Formula, Space group, Method, Shear modulus [GPa], Young's modulus [GPa], Poisson ratio, Density [g/cm³], Hydrostatic bulk modulus [GPa], Universal anisotropy index
CuKSe, "P63/mmc, hexagonal", r²SCAN, 25.4, 62.8, 0.24, 4.18, 36.2, 0.85
Co2HfSi, "Cmcm, orthorhombic", r²SCAN, 115, 283, 0.23, 10, 175, 0.66